Simulation summary

[r2SCAN with HSE06 band edges] Ba2PtZrO6 (barium platinum zirconium oxide) (#225), chromium replacing zirconium, at the chemical potential limit most favorable to the defect (remark: further charges may be stable): formation energy with Fermi level in mid gap = 1.84 eV
[DD-RSH-CAM] Lu2O3 (Ia-3), F on O's site (remark: further charges may be stable): transition level above valence band (+1/0) = 6.18 eV, transition level below conduction band (+1/0) = 0.65 eV, transition level above valence band (0/-1) = 6.65 eV, transition level below conduction band (0/-1) = 0.18 eV
[r2SCAN meta-GGA] Y3RhSi2 (Pnma), (101) surface, ending in Y over Y and YSi2: tensile surface stress averaged over directions = 0.0 N/m
[r2SCAN+rVV10 with HSE06 band edges] YSc2In3Se6 (yttrium scandium indium selenide) (#12), zirconium replacing yttrium: unpaired electrons (charge +1) = 0.00, unpaired electrons (charge 0) = 1, unpaired electrons (charge -1) = 2
[r2SCAN with HSE06 band edges] NaSi (sodium silicide) (#15), phosphorus replacing silicon, Wyckoff position 8f (0.06, 0.2, 0.69), at the chemical potential limit most favorable to the defect: formation energy with Fermi level in mid gap = 0.81 eV
[r2SCAN with HSE06 band edges] β-TaON (P21/c), Ni on Ta's site (remark: further charges may be stable): unpaired electrons (charge +3) = 0.00, unpaired electrons (charge +2) = 1, unpaired electrons (charge +1) = 2, unpaired electrons (charge -2) = 3, unpaired electrons (charge -3) = 2
[r2SCAN meta-GGA] CaBiO3 (calcium bismuth oxide) (#14): theoretical least direct gap with spin-orbit coupling = 1.52 eV
[HSE06 hybrid DFT] β-Ga2O3 (C2/m), Mg on Ga's site next to Zn on Ga's site (remark: the host may rearrange around Mg_Ga–Zn_Ga(+1); shallow levels aren't counted): highest stable charge = 1 e
[r2SCAN with HSE06 band edges] tetragonal PbTiO3 (P4mm), O vacancy, site 1b at 0.5 0.5 0.84, in the growth that favours it most (remark: further charges may be stable): formation energy with Fermi level in mid gap = 0.93 eV
[r2SCAN with HSE06 band edges] Ag2LiPS4 (#121), sulfur vacancy: transition level above valence band (+2/+1) = 0.29 eV, transition level below conduction band (+2/+1) = 2.48 eV, transition level above valence band (+1/0) = 0.57 eV, transition level below conduction band (+1/0) = 2.19 eV
[r2SCAN meta-GGA] Mn-Ir compound Mn3Ir (#194), (0001) facet, Mn3Ir-terminated, with Mn3Ir beneath: surface energy = 1.76 J/m2
[r2SCAN with HSE06 band edges] langasite-type SnGa5La3O14, zirconium replacing lanthanum (remark: By its imaginary polar vibration the perfect crystal would distort at 0 K, and these numbers are for the undistorted form): unpaired electrons (charge +2) = 1, unpaired electrons (charge +1) = 0.00, unpaired electrons (charge -1) = 0.00
[r2SCAN+rVV10] Zn(InxAl1−x)2Te4 (x = 0.25) (#82), randomly substituted solid solution: mean nearest neighbour distances (In–Te) = 2.79 Å, mean nearest neighbour distances (Al–Te) = 2.64 Å
[r2SCAN meta-GGA] Sc6Se5S(010) surface (#12), terminated by 2 Se, with 2 Sc beneath: surface energy = 0.84 J/m2
[HSE06 hybrid DFT] orthorhombic ZnSiN2, nitrogen-on-silicon antisite defect: transition level above valence band (-2/-3) = 4.61 eV, transition level below conduction band (-2/-3) = 0.23 eV
[r2SCAN with HSE06 band edges] Zn3P2S8 (#118), fluorine replacing sulfur, 8i, frac. coords. 0.03 0.24 0.37, growth conditions minimizing the defect's E_form: formation energy with Fermi level at valence band top (charge +1) = -0.26 eV, formation energy with Fermi level at valence band top (charge 0) = 2.02 eV, formation energy with Fermi level at valence band top (charge -1) = 3.52 eV
[r2SCAN+rVV10 with HSE06 band edges] ScOCl (#59), oxygen vacancy: zero phonon line (electron capture at charge +2) = 3.25 eV, relaxation energy (electron capture at charge +2) = 0.99 eV, mean phonon energy (electron capture at charge +2) = 50 meV, lower bound on the Huang Rhys factor (electron capture at charge +2) = 19.8, classical barrier to nonradiative capture (electron capture at charge +2) = 1.29 eV, emission peak if radiative (electron capture at charge +2) = 2.26 eV
[HSE06 hybrid DFT] SnxSi1−xSe2 (x = 0.879) (#164), randomly substituted solid solution: theoretical band gap = 1.19 eV
[r2SCAN meta-GGA] Ca19In8N7 (calcium indium nitride) (#225), (100) facet, Ca9N5-terminated, with 5 Ca beneath: work function = 2.75 eV
[r2SCAN with HSE06 band edges] KSi2P3 (#15), arsenic replacing silicon, 8f (0.22, 0.44, 0.63): transition level above valence band (+1/0) = 1.39 eV, transition level below conduction band (+1/0) = 0.29 eV
[r2SCAN meta-GGA] monoclinic HfO2 (#14), lanthanum replacing hafnium paired with fluorine at an interstitial site (remark: F_i can rearrange into a lower defect): binding energy (positive if they attract) (La_Hf(-1) + F_i(-1) → La_Hf–F_i(-2)) = 0.56 eV
[HSE06 hybrid DFT] hexagonal Ga2S3, nitrogen replacing sulfur, on the 6a site, fractional coordinates 0.0, 0.35, 0.87 (remark: further charges may be stable): transition level above valence band (0/-1) = 0.39 eV, transition level below conduction band (0/-1) = 2.54 eV
[r2SCAN meta-GGA] Zr3CoRu2 (P4/mmm), neutral Ru vacancy, Ru-rich: unrelaxed formation energy = 2.32 eV, change of net moment = -0.7 μB
[r2SCAN+rVV10] MnGe6Se8 (#148): exfoliation energy = 18.9 meV/Å², exfoliation energy = 90 meV/atom, layer ionisation energy = 5.59 eV, layer electron affinity = 4.79 eV